Simulation summary

Ba2AgBi (space group Fm-3m), holes / HSE06 + SOC / Seebeck coefficient at 600 K (doping 1e+18 per cm³) -14 μV/K / Seebeck coefficient at 600 K (doping 1e+19 per cm³) 152 μV/K / Seebeck coefficient at 600 K (doping 1e+20 per cm³) 187 μV/K / Seebeck coefficient at 600 K (doping 1e+21 per cm³) 79 μV/K
KCd(CO3)F (space group P-6c2, hexagonal) / DFT (r2SCAN) / strongest infrared line 1441 cm-1 / strongest infrared line's intensity 2561 km/mol / total infrared intensity 3507 km/mol / highest polar longitudinal frequency 1526 cm-1
RuSi2 (space group Cmce) / DFT (r2SCAN) / highest phonon frequency 477 cm-1 / mean phonon frequency 302 cm-1 / Debye temperature of the mean phonon frequency 579 K / widest phonon gap 0 cm-1 / zero point energy 56.1 meV/atom / isochoric specific heat at 298 K 0.396 J/(g K)
Y3MnAlS7 (space group P63), at 600 K / DFT (r2SCAN) / median free path (heat carriers) 16 nm / median speed (heat carriers) 2.8 km/s / median lifetime (heat carriers) 4.8 ps
BaTb2NiO5 (space group Immm, orthorhombic) / hybrid DFT (HSE06) / electronic permittivity 4.15 / refractive index 2.04 / birefringence 0.037 / reflectance below the gap 0.117 / electronic polarisability 15.2 Å³ per formula unit
CsMo3Se3 (space group P6_3/m, hexagonal) / HSE06 + SOC / undoped Seebeck coefficient with scattering by density of states (300 K) -2 μV/K / undoped Seebeck coefficient with scattering by density of states (600 K) -5 μV/K / undoped Seebeck coefficient with scattering by density of states (900 K) -4 μV/K
ordered SrSe0.25S0.75 (space group P4/mmm, tetragonal), electrons / r2SCAN + SOC / Seebeck coefficient at 600 K (doping 1e+18 per cm³) -585 μV/K / Seebeck coefficient at 600 K (doping 1e+19 per cm³) -388 μV/K / Seebeck coefficient at 600 K (doping 1e+20 per cm³) -198 μV/K / Seebeck coefficient at 600 K (doping 1e+21 per cm³) -57 μV/K
Zr3Pd4Bi2Sb2 (space group I-42m) / DFT (r2SCAN) / mean on site force constant (Zr) 158 N/m / mean on site force constant (Pd) 137 N/m / mean on site force constant (Bi) 150 N/m / mean on site force constant (Sb) 131 N/m